Calculated properties

Calculations on CuScSi in P63/mmc (biaxially strained by -0.8% in the (0001) plane) with r²SCAN yield a density of states within about 0.2 eV of the Fermi energy of 0.409 states/eV per atom, a strain energy of 1.521 meV/atom and a mean in-plane stress (negative in compression) of -1.877 GPa. Calculations on rhombohedral KNbO3 in R3m (+1.5% uniaxial strain along [1-100]) with HSEsol yield a theoretical lowest direct bandgap of 4.318 eV.